compound	system	functional	remark	saddle-point energy relative to the isolated reactants [eV]	reaction barrier from the adsorbed state [eV]	change in transition-state energy due to the inhibitor (inhibited − uninhibited, most favorable site on each) [eV]
a-SiO2 slab with 4.1 surface OH per nm²	reaction O-H* + Ru(dmpd)2 → O-Ru(dmpd)* + Hdmpd (Ru(dmpd)2 = bis(2,4-dimethylpentadienyl)ruthenium) at a full inhibitor layer of bis(dimethylamino)dimethylsilane (bound by SiMe2(NMe2)2 + H* → SiC4H12N* + C2H7N; 2.1 per nm²), surface cell area 1.45 nm²	ωB97M-V//r2SCAN+rVV10	not checked against measurements; from a constrained structure, not a true saddle; one patch of a glass that a learned potential made; the slab has a lower form	0.81	1.80	0.68